First-principles data

We ran r2SCAN on the carbon interstitial (Cᵢ) in β-Ga₂O₃ (minimum-energy configuration at every charge state) (remark: not checked against measurements) and found that its relaxation volume (charge 0) is 13.3 Å³, its slope of the formation energy with tensile biaxial strain in the (001) plane (charge 0) is -187 meV/% and its slope of the formation energy with tensile strain under uniaxial stress along [100] (charge 0) is -28 meV/%.
We ran HSE06 on a substitutional fluorine impurity at the carbon site (F_C) in 4H-SiC (minimum-energy configuration at every charge state) (remark: not checked against measurements) and found that its relaxation volume (charge +3, Fermi level at the valence band top) is 4.8 Å³, its relaxation volume (charge +3, Fermi level at the conduction band bottom) is 5.8 Å³, its slope of the formation energy with tensile biaxial strain in the (001) plane (charge +3, Fermi level at the valence band top) is -228 meV/%, its slope of the formation energy with tensile strain under uniaxial stress along [100] (charge +3, Fermi level at the valence band top, minimum over orientations) is -103 meV/% and its slope of the formation energy with tensile strain under uniaxial stress along [100] (charge +3, Fermi level at the valence band top, maximum over orientations) is -84 meV/%.